Calculated properties

Crystal & Space group & Method & CIE L* & Redness (a*) & CIE b* & C* \\
\hline
AlRh$_4$Hf$_3$ & P4/mmm & r²SCAN & 66 & 6 & -3 & 7 \\
PaAcBa$_2$N$_4$ & P2/m & r²SCAN & 56 & 0.00 & -3 & 3 \\
Ni2PdSi4 & R-3m & r²SCAN & 74 & 3 & 2 & 3 \\
Al$_4$Rh$_3$Ru & Pmmm & r²SCAN & 74 & 0.00 & 2 & 2 \\
Sc$_2$GeN & R$\bar{3}$m & r²SCAN & 78 & -1 & 1 & 1 \\
InPt$_2$Ge$_2$ & C2/m & r²SCAN & 79 & -2 & 3 & 4 \\
Sn$_2$PdSr & Cmcm & r²SCAN & 73 & 1 & -4 & 4 \\
Sn$_4$Au$_2$Ba$_3$ & C2/m & r²SCAN & 71 & 1 & 3 & 4 \\
Sn$_4$Ca & Cmcm & r²SCAN & 90 & 1 & 3 & 3 \\
Be$_2$Pd$_3$Ti & P4/mmm & r²SCAN & 78 & 4 & 3 & 5 \\
In$_3$Ir$_2$Ba & Cmcm & r²SCAN & 74 & -1 & 10 & 10 \\
In$_2$Zr$_5$C$_3$ & R$\bar{3}$m & r²SCAN & 75 & -1 & 3 & 3 \\
Au$_4$Ag$_3$Ca$_2$ & Fmmm & r²SCAN & 85 & -2 & 13 & 13 \\
Cu$_4$Pd$_5$Mo & P4/mmm & r²SCAN & 82 & 1 & 1 & 2 \\
Y$_4$CaS$_4$ & C2/m & r²SCAN & 77 & -4 & 25 & 25 \\
Sr5Pt2Zn5 & C2/m & r²SCAN & 80 & 1 & 12 & 12 \\
Sn$_4$Ga$_3$PdSr$_2$ & P$\bar{4}$m2 & r²SCAN & 80 & 1 & -1 & 2 \\
AcS & Fm$\bar{3}$m & r2SCAN+rVV10 & 86 & -6 & 48 & 48 \\
Mo$_2$VTa$_3$ & P4/mmm & r²SCAN & 77 & 1 & 1 & 2 \\
La$_2$SbS & R$\bar{3}$m & r2SCAN+rVV10 & 61 & -5 & -5 & 7 \\
Mo$_7$Ti & R$\bar{3}$m & r²SCAN & 82 & 1 & 2 & 2 \\
BaAu4Si & Cmcm & r²SCAN & 81 & 1 & 6 & 6 \\
La$_4$SbAsS$_2$ & P2/m & r2SCAN+rVV10 & 59 & -3 & -4 & 5 \\
NbHfCN & R3m & r²SCAN & 83 & -1 & 34 & 34 \\